Task: estimate the DFT-HSE06 result for SrCoS2O8 (C2/m).
Answer: maximum local spin moment 2.717 μ_B

Q: What does DFT-HSE06 give for Ba2BiSbO6 (R-3) (at 2 GPa)?
A: The calculated band gap is 2.90 eV.

Q: What does HSEsol give for orthorhombic Ba2Zn4BiP3 (C222, no. 21) (remark: doubtful)?
A: The E_mix (ref. BaZn2Bi2 and BaZn2P2, both I4/mmm) is 30.16 meV atom⁻¹.

Task: estimate the DFT-r2SCAN result for tetragonal MoRh3Al2 (P4/mmm, no. 123).
Answer: density of states within about 0.2 eV of the Fermi energy 0.348 states/eV per atom